MgHfIr2 intermetallic [P4/mmm], (110) facet, thickness t = 6.8 Å / DFT-r2SCAN / surface energy 2.16 J/m²
La2Y2Ge2O [I4/mmm], (100) surface, 4.5 Å film / MACE-MPA-0 (machine-learned potential) / surface energy 0.77 J/m²
magnesium cadmium zinc selenide MgCdZn2Se4 [Cm], (010) facet, thickness t = 10.3 Å / PET-OMat-S (machine-learned potential) / surface energy 0.32 J/m²
indium gallium aluminum arsenide In2Ga2AlAs5 [I-4m2], (100) facet, thickness t = 4.1 Å / DFT-PBEsol / surface energy 0.54 J/m²